Calculated properties

According to HSE, rhombohedral aluminium carbide has a theoretical lowest direct band-gap energy E_dir of 2.898 eV.
At the RPA@r2SCAN level, NbIr2Cu [P4/mmm] shows an E_form of -0.4 eV/atom.
At the r²SCAN level, ordered MgSe0.6Te0.4 [Imm2] (remark: without LO-TO splitting) shows a highest Γ-point phonon frequency of 303 cm⁻¹.
According to N12, KLiSnS2 [C2/m] (remark: doubtful: it includes the strain energy of another functional's geometry) has an E_form of -0.9 eV/atom.
At the GGA-PBEsol level, KSrHgAs [F-43m] shows a theoretical electronic band gap of 0.8 eV.
At the GLLB-SC level, MgCdSi2As4 [I-4] shows an electron effective mass of 0.19 mₑ.
At the rVV10 level, CdGe2Br6 [C2/m] shows an E_form of -1.0 eV/atom.
According to r²SCAN, SbTe2 [C2/m] (with the lattice vectors of AsTe2) has an average DOS within approximately ±0.2 eV of the Fermi level of 0.431 states/eV per atom.